Computed values

optB88-vdW//rev-vdW-DF2 gives atomic H adsorbed on Ru(10-15) precovered with 1.2 dmpd per nm² (1.69 nm² cell, dmpd: 2,4-dimethylpentadienyl) (remark: the same calculation in rev-vdW-DF2 missed its lab check on clean surfaces; the clean surface's cell may differ in width) an adsorption energy penalty vs. the clean surface (positive = weaker binding) of 0.00 eV.